DFT results

Crystal, Space group, System, Functional, Result
orthorhombic MgO3Zn2, "Imm2, no. 44", -, r²SCAN, formation energy -2.0 eV/atom
orthorhombic LiMnO4Si, "P212121, no. 19", -, r²SCAN, calculated band gap 1.4 eV
orthorhombic LiMnO4P, "Pnma, no. 62", element: Li, r²SCAN, "mean binding energy of the Li 3.34 eV per atom; mean voltage for removing all the Li 3.34 V; swelling with the Li, against the emptied crystal 8.8 %"
CaLaNiFeO6, Pc, -, r²SCAN, lead of parallel spins over the best other order 13 meV per magnetic atom
olivine FeLiO4P, -, "ion: Li, by: vacancy, directions: 1", "r²SCAN (on a learned potential's structures, which DFT didn't relax again where its forces were small, with any size correction from that potential's own relaxations)", migration barrier for Li by vacancies 0.33 eV